DFT results

We ran HSE03 on Ti3Pt3Ge2Si in #21 (remark: doubtful: it includes the strain energy of another functional's geometry) and found that its energy relative to the ordered I-4m2 structure is -0.567 meV per atom.